| crystal | space group | functional | remark | magnetization M [μB per atom] |
|---|---|---|---|---|
| TiMnCoSn | R-3m, rhombohedral | GGA-PBEsol | - | 0.00 |
| LaNiIr4 | Ima2 | r2SCAN meta-GGA | - | 0.00 |
| α-WB | - | r2SCAN meta-GGA | - | 0.00 |
| NaTh3PSe5 | Pmn21, orthorhombic | r2SCAN+rVV10 | - | 0.00 |
| In(OH)3 | R3c, rhombohedral | r2SCAN meta-GGA | - | 0.00 |
| K3Fe4(PO4)4 | P1, triclinic | r2SCAN meta-GGA | the magnetic order is undecided | 0.30 |
| YNbCo4Sn2 | I41/amd, tetragonal | r2SCAN meta-GGA | - | 0.50 |
| Ni2CuZn | I-4m2 | r2SCAN meta-GGA | - | 0.00 |
| HgSe | C2/c, monoclinic | optB86b-vdW | - | 0.00 |
| USi3O9 | P-6c2, hexagonal | r2SCAN+rVV10 | - | 0.00 |
| HfOsP | P-62m, hexagonal | r2SCAN meta-GGA | - | 0.00 |
| LuPdB | P63/mmc, hexagonal | r2SCAN meta-GGA | - | 0.08 |
| BeThN2 | R-3m | r2SCAN meta-GGA | - | 0.00 |
| MgCoGe2 | Pnma, orthorhombic | r2SCAN meta-GGA | - | 0.03 |
| CaSc2O4 | Cmcm, orthorhombic | GGA-PBE | - | 0.00 |
| Na2TiO3 | C2/m, monoclinic | r2SCAN+U | - | 0.00 |
| Ca6NiGaSn | Immm, orthorhombic | r2SCAN meta-GGA | - | 0.00 |
| Eu3Ni4Ga4 | I-43m, cubic | GGA-PBE | - | 1.88 |
| NiF3 | Imma | r2SCAN+U | - | 0.25 |
| LaSbF6 | Cm, monoclinic | PBE0 | - | 0.00 |
| double perovskite Pb2CoTeO6 | C2/m, monoclinic | r2SCAN meta-GGA | - | 0.00 |
| Li3CoMn2O6 | C2, monoclinic | r2SCAN+U | - | 0.00 |
| LaTiAsO6 | P312 | r2SCAN meta-GGA | - | 0.00 |
| BaThO3 | Imma, orthorhombic | HSE06 hybrid DFT | - | 0.00 |
| Cu2HfGa | Fm-3m, cubic | r2SCAN meta-GGA | - | 0.00 |
| Cs2MnI4 | P21/m | r2SCAN meta-GGA | - | 0.00 |
| SrMn3O4 | R-3m, rhombohedral | r2SCAN+U | the magnetic order is undecided | 0.00 |
| Ni3Fe3Se5S3 | Pm, monoclinic | r2SCAN meta-GGA | - | 0.01 |
| Sm2Rh7 | R-3m | GGA-PBE | 4f moments left out | 0.00 |
| NaScSnS4 | P4122 | r2SCAN meta-GGA | - | 0.00 |
| Zr6RuRhCu | I4cm, tetragonal | GGA-PBE | - | 0.00 |
| Sc2SbS | R-3m | GGA-PBE | - | 0.00 |